{"formula": "NiSnO3", "sg": "R-3, No. 148", "xc": "r2SCAN", "heat of formation [eV/atom]": -1.5}
{"formula": "Th4OsBi3", "sg": "P2/c", "xc": "r2SCAN+rVV10", "heat of formation [eV/atom]": -0.7}
{"formula": "Pm5Ag3", "sg": "I4/mcm, No. 140", "xc": "r2SCAN", "heat of formation [eV/atom]": -0.2}
{"formula": "MgHgF4", "sg": "P21/c", "xc": "r2SCAN", "heat of formation [eV/atom]": -2.7}
{"formula": "Cs2KTa(O2)4", "sg": "I-42m, No. 121", "xc": "r2SCAN", "heat of formation [eV/atom]": -1.6}
{"formula": "AgHg6F12", "sg": "R-3, No. 148", "xc": "r2SCAN", "heat of formation [eV/atom]": -1.5}
{"formula": "Pr2Pd12As7", "sg": "P-3", "xc": "r2SCAN", "heat of formation [eV/atom]": -0.7}
{"formula": "Nb2As3", "sg": "C2/m, No. 12", "xc": "r2SCAN", "heat of formation [eV/atom]": -0.5}